DFT results

GGA-PBE predicts that the (100) surface of Sc5InN6 (C2/m) (4.8 Å film) has an average nearest-neighbor distance of 2.218 Å, a vertical distance between the film's topmost and bottommost nuclei of 3.243 Å and a shortest interatomic contact of 2.174 Å. SevenNet-0 (machine-learned potential) predicts that Te substituting for Sb (Te(Sb)) in In₃AsSb₂ (Cm) ((001)-oriented, in-plane biaxial strain of +2.25%, 1 of 10 sites doped) has a substitution energy of -0.4 eV. r²SCAN gives the (010) face of PdNiGeSi (P2₁/m) (3.4 Å slab) (remark: doubtful: it includes the strain energy of another functional's geometry) an E_surf of 1.2 J/m^2. GGA-PBE gives the neutral P vacancy (V(P)) (next to 4 Al) in In₃Al₃P₂Sb₄ (P3m1) (36-atom supercell) (remark: doubtful) a total spin magnetic moment of the cell of 0.094 μ_B and a maximum local spin moment of 0.005 μ_B. GGA-PBE predicts that the (110) face of Cu₄Zn (I4/m) (4.1 Å slab) has a density of states within about 0.2 eV of the Fermi energy of 0.328 states/eV per atom. GGA-PBE predicts that the (001) face of Ta₂NbC₃ (I4/mmm) (20.2 Å slab) has an E_surf of 1.4 J/m^2. GGA-PBEsol gives the (110) surface of L10 PdNi (P4/mmm) (5.6 Å film) a vacuum work function of 5.1 eV. GGA-PBE gives the (11-20) face of Si₂GeSn (R3m) (6.2 Å film with H-terminated surfaces) a calculated E_g (direct) of 1.418 eV. GGA-PBEsol predicts that the (010) face of InGaS₂Te (Imm2) (11.2 Å slab) (remark: doubtful: the cell's symmetry or starting geometry may have kept it from a lower structure) has a calculated band-gap energy of 0.0 eV. PBE+D3(BJ) predicts that a sheet of In2TeSe (R3m) (1 layer) (remark: doubtful) has an electron affinity χ of 4.1 eV. GGA-PBE gives the (010) surface of Ta2NbCN2 (Amm2) (9.2 Å film) a vacuum work function of 4.5 eV. r²SCAN predicts that Hf substituting for Nb (Hf(Nb)) (site 5 of 6) in TiNb₃C₂N₂ (P3m1) (5.56% Hf substitution) has a density of states within about 0.4 eV of the Fermi energy of 0.488 states/eV per atom. GGA-PBEsol gives Zr₂TaRuO₈ (Imm2) an avg. distance from Ta to its 6 NNs of 1.993 Å. r²SCAN predicts that the (0001) face of Li₃Ga₂ (R-3m) (13.8 Å slab) (remark: doubtful) has an average nearest-neighbor distance of 2.608 Å and a shortest interatomic contact of 2.556 Å. GGA-PBEsol predicts that the (100) face of HgGeSe₂ (Pmn2₁) (9.8 Å slab) has a VBM depth below vacuum of 5.3 eV. GGA-PBEsol gives the (110) face of MoGeSi (I4mm) (11.6 Å slab) a vacuum work function of 4.2 eV.